Calculated properties

Li₂Pb₂Se₂Te (space group R3̄m) by r2SCAN+rVV10 -> calculated density 6.50 g/cm³, energy relative to the most stable decomposition products 35 meV atom⁻¹, E_coh 3.37 eV/atom
As₅O₂₅Ta₄V (space group P4/n) by r2SCAN+D4 -> atomic volume 12 Å³ per atom
Cu₂S₃Si (space group P3₁) by r²SCAN -> calculated density 4.00 g/cm³, energy relative to the most stable decomposition products 11 meV atom⁻¹, E_coh 4.09 eV/atom; vs observed: Cu2S3Si (wurtzite, P63mc): density 3.81 g/cm³ (300 K, high-temperature allotrope)
AcO₄Ta(010) (space group C2/c), against: InP by r²SCAN -> semi-local DFT ionization potential (IP) 6.77 eV, electron affinity (semilocal DFT) 1.99 eV